Calculated properties

Cu5Au2Zn (space group I4/mmm) | r2SCAN | electric field gradient (EFG) Vzz at gold nuclei: -1.39 ×10²¹ V/m² | asymmetry parameter η of the Au EFG tensor: 0.00 | magnitude of CQ(Au): 18.3 MHz | highest pure quadrupole resonance frequency of gold: 9.16 MHz
Ca3WO6 (space group R-3), substitutional Nb on the W site (NbW), 3b position, fractional coordinates 0, 0, 0.5, optimal growth conditions for forming the defect | r2SCAN with HSE06 band edges | E_form at the VBM (q = 0): 1.05 eV | E_form at the VBM (q = -1): 2.55 eV
Cs3Cu2I5 (space group Pnma), on the r2SCAN+rVV10 structure | G₀W₀@r2SCAN | computed bandgap energy: 4.6 eV; vs experimental value: band gap 3.8 eV (single crystal)
LiNb3O8 (space group Cmcm), F on O's site, site 4c at 0 0.92 0.25, in the growth that favours it most | r2SCAN with HSE06 band edges (remark: further charges may be stable) | E_form at the VBM (q = +1): -3.25 eV | E_form at the VBM (q = 0): 0.72 eV
BaMgO2 (space group P4/nmm), Cl on O's site, site 2c at 0.25 0.25 0.66, in the growth that favours it most | r2SCAN with HSE06 band edges (remark: further charges may be stable) | formation energy with the Fermi level at midgap: 0.24 eV
kermesite (Sb2OS2), substitutional vanadium on the Sb site, 2i site at (0.04, 0.67, 0.13) | r2SCAN+rVV10 with HSE06 band edges (remark: further charges may be stable) | classical energy barrier for hole capture by multiphonon emission at charge 0: 0.10 eV | luminescence band maximum for radiative capture of a hole by the defect with charge 0: 0.51 eV
Co2IrSb6 (space group P-31m) | r2SCAN | magnitude of CQ(Ir): 40.2 MHz | highest pure quadrupole resonance frequency of iridium: 20.1 MHz
Mn2Ir (space group Cmcm) | r2SCAN | energy above hull (E_hull): 12 meV/atom
KAuH (space group C2/m) | r2SCAN | magnitude of CQ(Au): 1199 MHz | highest pure quadrupole resonance frequency of gold: 600 MHz
TiNb2Au (space group P4mm) | r2SCAN | magnitude of CQ(Au): 288 MHz | highest pure quadrupole resonance frequency of gold: 144 MHz
MnSn2Br6 (space group C2/m) | r2SCAN with spin–orbit coupling | orbital moment μL of Mn for b-axis magnetisation: 0.014 Bohr magnetons | Mn orbital magnetic moment (spin quantization axis along [401]): 0.016 Bohr magnetons
AuZr2O2 (space group I4/mmm), 197Au Mössbauer spectrum | r2SCAN | ΔEQ(Au): 4.59 mm/s | electric field gradient (EFG) Vzz at gold nuclei: 43.3 ×10²¹ V/m² | asymmetry parameter η of the Au EFG tensor: 0.00
Hf3VPd12 (space group P4/mmm) | r2SCAN with spin–orbit coupling | μ_orb of V (spins ∥ c): -0.014 Bohr magnetons | orbital moment per V atom (M ∥ a): -0.011 Bohr magnetons
La5Zn2Sn (space group I4/mcm) | r2SCAN | electric field gradient (EFG) Vzz at zinc nuclei: 2.75 ×10²¹ V/m² | asymmetry parameter η of the Zn EFG tensor: 0.56 | magnitude of CQ(Zn): 8.10 MHz | highest pure quadrupole resonance frequency of zinc: 2.30 MHz | electric field gradient (EFG) Vzz at tin nuclei: -12.3 ×10²¹ V/m² | asymmetry parameter η of the Sn EFG tensor: 0.00
tetragonal LaVO4 (space group I4_1/amd), vanadium-on-La antisite defect, under the most favorable growth conditions for the defect | r2SCAN with HSE06 band edges | formation energy with the Fermi level at midgap: 2.00 eV
BaSr2O3 (space group Immm), La on Ba's site, in the growth that favours it most | r2SCAN with HSE06 band edges (remark: further charges may be stable) | formation energy with the Fermi level at midgap: -1.42 eV
ordered La2In0.5Al0.5 (space group C2/m) | r2SCAN | asymmetry parameter η of the In EFG tensor: 0.11
MgAu(SeO3)2 (space group C2/m) | r2SCAN | magnitude of CQ(Au): 298 MHz | highest pure quadrupole resonance frequency of gold: 150 MHz
Mn3VSe4 (space group Cmm2) | r2SCAN+rVV10 | number of electrons in occupied 3d states per Mn atom: 5.4 | band center ε_3d − E_VBM of occupied Mn states: -3.14 eV | number of electrons in occupied 3d states per V atom: 3.9 | band center ε_3d − E_VBM of occupied V states: -1.87 eV | number of electrons in occupied 4p states per Se atom: 4.8 | band center ε_4p − E_VBM of occupied Se states: -3.48 eV
Cs2MnAlS4 (space group Fddd) | r2SCAN+rVV10 shifted to the HSE06 gap | coefficient of direct absorption for 589 nm light: 7.7 per μm
Cs3AuF6 (space group P4/mnc) | r2SCAN | electric field gradient (EFG) Vzz at gold nuclei: -29.0 ×10²¹ V/m² | asymmetry parameter η of the Au EFG tensor: 0.00 | magnitude of CQ(Au): 383 MHz | highest pure quadrupole resonance frequency of gold: 192 MHz
ordered Sr0.75Ca0.25Au (space group Im-3m), 197Au Mössbauer spectrum | r2SCAN | ΔEQ(Au): -0.73 mm/s | electric field gradient (EFG) Vzz at gold nuclei: -6.86 ×10²¹ V/m² | asymmetry parameter η of the Au EFG tensor: 0.00
V2IrSi (space group Immm), 193Ir Mössbauer spectrum | r2SCAN | ΔEQ(Ir): 5.68 mm/s | electric field gradient (EFG) Vzz at iridium nuclei: 36.4 ×10²¹ V/m² | asymmetry parameter η of the Ir EFG tensor: 0.26
Ba2Ag6AuZn (space group C2/m) | r2SCAN | electric field gradient (EFG) Vzz at gold nuclei: -29.4 ×10²¹ V/m² | asymmetry parameter η of the Au EFG tensor: 0.23
Pd6AuZn5 (space group Immm) | r2SCAN | electric field gradient (EFG) Vzz at gold nuclei: -7.30 ×10²¹ V/m² | asymmetry parameter η of the Au EFG tensor: 0.06 | magnitude of CQ(Au): 96.6 MHz | highest pure quadrupole resonance frequency of gold: 48.3 MHz
Y6Rh5Pt (space group Cmmm) | r2SCAN | electric field gradient (EFG) Vzz at platinum nuclei: 0.64 ×10²¹ V/m² | asymmetry parameter η of the Pt EFG tensor: 0.62
NiIr2Se4 (space group Fd-3m) | r2SCAN | electric field gradient (EFG) Vzz at iridium nuclei: -7.48 ×10²¹ V/m² | asymmetry parameter η of the Ir EFG tensor: 0.00 | magnitude of CQ(Ir): 148 MHz | highest pure quadrupole resonance frequency of iridium: 73.8 MHz
RbBi (space group P2_1/c) | r2SCAN+rVV10 shifted to the HSE06 gap | direct optical absorption onset E_onset at 10 μm⁻¹: 1.56 eV
ordered Ba0.5Sr0.5In0.5Ga0.5 (space group F-43m) | r2SCAN | average QTAIM charge of Ba: 1.10 e | average QTAIM charge of Sr: 1.30 e | average QTAIM charge of In: -1.24 e | average QTAIM charge of Ga: -1.16 e
Rh2IrZn (space group Cm), 193Ir Mössbauer spectrum | r2SCAN | ΔEQ(Ir): -1.01 mm/s | electric field gradient (EFG) Vzz at iridium nuclei: -6.27 ×10²¹ V/m² | asymmetry parameter η of the Ir EFG tensor: 0.52
Ca4AsPO (space group I4mm), substitutional S on the P site (SP), under the most favorable growth conditions for the defect | r2SCAN with HSE06 band edges (remark: further charges may be stable) | formation energy with the Fermi level at midgap: -0.06 eV
VCr2Mn (space group Immm) | r2SCAN with spin–orbit coupling | μ_orb of Cr (spins ∥ c): -0.011 Bohr magnetons | μ_orb of Mn (spins ∥ c): 0.012 Bohr magnetons | orbital moment per Cr atom (M ∥ a): -0.012 Bohr magnetons | orbital moment per Mn atom (M ∥ a): 0.008 Bohr magnetons